1. wurtzite AlN in P63mc, pair made of carbon on the nitrogen site and silicon on the aluminum site, charge +1, Cs symmetry, atom: the defect's Si, with 3 N and 1 C as neighbours: r²SCAN highest local vibrational mode (LVM) frequency with only this atom allowed to move 569 cm⁻¹, second-highest vibrational wavenumber from the single-atom partial Hessian (all other atoms frozen) 537 cm⁻¹, single-atom vibrational frequency in the softest direction with all other atoms frozen 507 cm⁻¹
2. C in Fd-3m, interstitial C, charge +1, D2 but nearly D2d symmetry, atom: the defect's C, with 3 C as neighbours: r²SCAN highest local vibrational mode (LVM) frequency with only this atom allowed to move 1461 cm⁻¹, second-highest vibrational wavenumber from the single-atom partial Hessian (all other atoms frozen) 1177 cm⁻¹, single-atom vibrational frequency in the softest direction with all other atoms frozen 621 cm⁻¹
3. cubic O3Y2, pair made of aluminum on the yttrium site and an oxygen monovacancy, charge +1, C1 symmetry, atom: the defect's Al, with 4 O as neighbours: r²SCAN highest local vibrational mode (LVM) frequency with only this atom allowed to move 442 cm⁻¹, second-highest vibrational wavenumber from the single-atom partial Hessian (all other atoms frozen) 424 cm⁻¹, single-atom vibrational frequency in the softest direction with all other atoms frozen 391 cm⁻¹
4. alpha-quartz GeO2, pair made of fluorine on the oxygen site and an interstitial hydrogen atom, charge 0, C1 symmetry, atom: the defect's H, with 1 Ge as neighbours: r²SCAN highest local vibrational mode (LVM) frequency with only this atom allowed to move 2331 cm⁻¹, second-highest vibrational wavenumber from the single-atom partial Hessian (all other atoms frozen) 937 cm⁻¹, single-atom vibrational frequency in the softest direction with all other atoms frozen 648 cm⁻¹
5. cubic InP in F-43m, pair made of nitrogen on the phosphorus site and oxygen on the phosphorus site, charge -1, C1 but nearly Cs symmetry, atom: the defect's N, with 4 In as neighbours: r²SCAN highest local vibrational mode (LVM) frequency with only this atom allowed to move 470 cm⁻¹, second-highest vibrational wavenumber from the single-atom partial Hessian (all other atoms frozen) 451 cm⁻¹, single-atom vibrational frequency in the softest direction with all other atoms frozen 347 cm⁻¹
6. θ-Al2O3, pair made of silicon on the aluminum site and an aluminum monovacancy, charge -2, C2h symmetry, atom: the defect's Si, with 6 O as neighbours: RPBE at r²SCAN's lattice highest local vibrational mode (LVM) frequency with only this atom allowed to move 623 cm⁻¹
7. 4H-CSi, boron on the carbon site, 4H polytype, charge +1, C3v symmetry, atom: the defect's B, with 4 Si as neighbours: r²SCAN (remark: may depend on the cell's size and k-points) highest local vibrational mode (LVM) frequency with only this atom allowed to move 759 cm⁻¹, second-highest vibrational wavenumber from the single-atom partial Hessian (all other atoms frozen) 615 cm⁻¹, single-atom vibrational frequency in the softest direction with all other atoms frozen 585 cm⁻¹
8. HfZrO4 in Pc, Mg on Hf's site, polar orthorhombic phase, Hf and Zr in alternate (001) planes, charge -2, C1 symmetry, atom: the defect's Mg, with 7 O as neighbours: RPBE at r²SCAN's lattice highest local vibrational mode (LVM) frequency with only this atom allowed to move 321 cm⁻¹
9. diamond cubic Si, pair made of substitutional sulfur and substitutional tellurium, charge 0, C3v symmetry, atom: the defect's S, with 3 Si as neighbours: HSE06 at r²SCAN's lattice largest wavenumber from the one-atom partial Hessian (rest of the 64-site supercell frozen, one k-point) 278 cm⁻¹
10. hexagonal BN, pair made of a nitrogen antisite on the boron site and oxygen on the nitrogen site, at the measured lattice, charge 0, Cs symmetry, atom: the defect's O, with 2 B as neighbours: PBEsol highest local vibrational mode (LVM) frequency with only this atom allowed to move 917 cm⁻¹
11. rhombohedral LaAlO3 in R-3c, interstitial H next to interstitial H, charge +2, Ci symmetry, atom: the other of the defect's two H, with 1 O and 2 La as neighbours: r²SCAN highest local vibrational mode (LVM) frequency with only this atom allowed to move 3318 cm⁻¹, second-highest vibrational wavenumber from the single-atom partial Hessian (all other atoms frozen) 1132 cm⁻¹, single-atom vibrational frequency in the softest direction with all other atoms frozen 704 cm⁻¹
12. wurtzite GaN in P63mc, pair made of phosphorus on the nitrogen site and a gallium monovacancy, charge -3, Cs symmetry, atom: the defect's P, with 3 Ga as neighbours: r²SCAN highest local vibrational mode (LVM) frequency with only this atom allowed to move 396 cm⁻¹, second-highest vibrational wavenumber from the single-atom partial Hessian (all other atoms frozen) 386 cm⁻¹, single-atom vibrational frequency in the softest direction with all other atoms frozen 326 cm⁻¹